First-principles data

According to DFT-PBE, a neutral hafnium antisite on the titanium site in TiHf2N3 (No. 12) (36 atoms per supercell) has an electronic density of states near the Fermi level (within about 0.4 eV) of 0.352 states/eV per atom.

At the DFT-PBEsol level, NiCo3Si8 (No. 12) shows an electronic density of states near the Fermi level (within about 0.4 eV) of 0.260 states/eV per atom.

At the rev-vdW-DF2 level, ordered SnS1.5Te0.5 (No. 156) (remark: doubtful) shows an electronic density of states near the Fermi level (within about 0.4 eV) of 0.295 states/eV per atom.

At the vdW-DF-cx level, a neutral In-on-Ca antisite (12-fold site) in CaIn (I4/mmm) (32-atom cell) shows an electronic density of states near the Fermi level (within about 0.4 eV) of 0.467 states/eV per atom.

According to DFT-PBEsol, VNiTe4 (No. 11) has an electronic density of states near the Fermi level (within about 0.4 eV) of 0.602 states/eV per atom.

At the DFT-PBEsol level, TiNbSi4 (Amm2) shows an electronic density of states near the Fermi level (within about 0.4 eV) of 0.397 states/eV per atom.

At the DFT-PBE level, a neutral carbon-site vacancy (site 1 of 5) in ZrHfAl4C5 (No. 160) (33 atoms per supercell) shows an electronic density of states near the Fermi level (within about 0.4 eV) of 0.150 states/eV per atom.

At the DFT-PBEsol level, an iron dopant on a nickel site in NiCoSi (No. 216) (sublattice concentration 1/8) shows an electronic density of states near the Fermi level (within about 0.4 eV) of 1.155 states/eV per atom and a spin polarisation near the Fermi level of -50.39 %.

According to DFT-PBEsol, V2Nb2TaN5 (No. 156) (remark: doubtful: the average over energy may be far from the value at the Fermi level itself, and can even change the other way) has an electronic density of states near the Fermi level (within about 0.4 eV) of 0.160 states/eV per atom.

At the DFT-PBE level, a neutral arsenic-site vacancy in AlBAsSb (No. 160) (28 atoms per supercell) shows an electronic density of states near the Fermi level (within about 0.4 eV) of 0.179 states/eV per atom.

At the DFT-PBE level, a nitrogen dopant on an oxygen site in NbO (No. 221) (sublattice concentration 1/12) shows an electronic density of states near the Fermi level (within about 0.4 eV) of 0.356 states/eV per atom.

At the DFT-PBE level, an oxygen dopant on a nitrogen site in rock-salt HfN (sublattice concentration 1/27) shows an electronic density of states near the Fermi level (within about 0.4 eV) of 0.298 states/eV per atom.

At the DFT-PBEsol level, a boron dopant on a carbon site in Nb2HfCN2 (No. 164) (sublattice concentration 1/4) shows an electronic density of states near the Fermi level (within about 0.4 eV) of 0.346 states/eV per atom.

According to AM05, a neutral copper antisite on the aluminum site (next to 5 Al, 3 Cu, 2 Mo and 2 Ta) in Al6Cu2Mo2Ta (No. 8) (33 atoms per supercell) has an electronic density of states near the Fermi level (within about 0.4 eV) of 0.503 states/eV per atom.

According to DFT (r2SCAN), a rhenium dopant on a tungsten site in Pt3W (No. 139) (11.1% Re substitution) has an electronic density of states near the Fermi level (within about 0.4 eV) of 0.635 states/eV per atom.

At the DFT-PBEsol level, Ag12AlSiSb2 (Fmm2) shows an electronic density of states near the Fermi level (within about 0.4 eV) of 0.259 states/eV per atom and an excess enthalpy over a mechanical mixture of Pmm2 Ag6SiSb and Pmm2 Ag6AlSb of 0.257 meV atom⁻¹.

At the DFT-PBEsol level, an arsenic dopant on a selenium site in a sheet of NbSe2 (12.5% As substitution) shows an electronic density of states near the Fermi level (within about 0.4 eV) of 0.769 states/eV per atom.

According to DFT-PBE, LiCu2Ni (No. 123) has an electronic density of states near the Fermi level (within about 0.4 eV) of 0.462 states/eV per atom.

According to DFT-PBEsol, Ni has an electronic density of states near the Fermi level (within about 0.4 eV) of 1.561 states/eV per atom, a spin polarisation near the Fermi level of -68.08 % and a largest local spin magnetic moment μ_spin of 0.693 μB. Experiment gives it an ordered moment of 0.6 μB (fcc, for Ni, 0 K, neutron diffraction).

At the DFT-PBEsol level, SrPd2As2 (I4/mmm) shows an electronic density of states near the Fermi level (within about 0.4 eV) of 0.427 states/eV per atom.

According to DFT-PBEsol, a neutral aluminum antisite on the iron site (next to 4 Al and 4 Fe) in D03 AlFe3 (32 atoms per supercell) has an electronic density of states near the Fermi level (within about 0.4 eV) of 0.949 states/eV per atom, a spin polarisation near the Fermi level of -20.85 %, a net magnetic moment of the simulation cell (spin only) of 43.31 μB and a largest local spin magnetic moment μ_spin of 2.356 μB.

At the DFT-PBEsol level, Al4RhRu3 (No. 229) shows an electronic density of states near the Fermi level (within about 0.4 eV) of 0.653 states/eV per atom.

According to DFT-PBE, Ta3NbC4 (I4/mmm) has an electronic density of states near the Fermi level (within about 0.4 eV) of 0.327 states/eV per atom.

According to GFN1-xTB (tight binding), ordered Ge1.5Si1.5C (No. 160) has an electronic density of states near the Fermi level (within about 0.4 eV) of 0.181 states/eV per atom.

At the DFT-PBEsol level, an ultrathin sheet of TaAsBr (remark: doubtful) shows an electronic density of states near the Fermi level (within about 0.4 eV) of 0.688 states/eV per atom.

At the optB88-vdW level, Sc substituting for Hf in HfZrTiSe6 (P3m1) (1 in 4) (remark: doubtful: the average over energy may be far from the value at the Fermi level itself, and can even change the other way) shows an electronic density of states near the Fermi level (within about 0.4 eV) of 0.236 states/eV per atom.

At the DFT-PBE level, WNbS3Se (No. 156) shows an electronic density of states near the Fermi level (within about 0.4 eV) of 0.384 states/eV per atom.

According to DFT-PBE, a neutral carbon-site vacancy (site 1 of 3) in ordered Hf0.8Zr0.2C (No. 166) (30 atoms per supercell) has an electronic density of states near the Fermi level (within about 0.4 eV) of 0.154 states/eV per atom.

At the DFT (r2SCAN) level, a bismuth dopant on a tin site (site 1 of 2) in Pb3Sn2Ge5 (No. 160) (12.5% Bi substitution) shows an electronic density of states near the Fermi level (within about 0.4 eV) of 0.130 states/eV per atom.

According to DFT (r2SCAN), Ru3OsB8 (No. 38) has an electronic density of states near the Fermi level (within about 0.4 eV) of 0.204 states/eV per atom.

According to DFT-PBEsol, a neutral Mo vacancy (site 1 of 2) in TiMoN2 (P3m1) (32-atom cell) has an electronic density of states near the Fermi level (within about 0.4 eV) of 0.460 states/eV per atom.

At the DFT (r2SCAN) level, CoFeB2 (No. 119) shows an electronic density of states near the Fermi level (within about 0.4 eV) of 0.401 states/eV per atom, a spin polarisation near the Fermi level of -31.21 % and a largest local spin magnetic moment μ_spin of 1.852 μB.